CsAu₂As in Cmcm by MACE-MPA-0+D3(BJ) (machine-learned potential) → bulk modulus B 21 GPa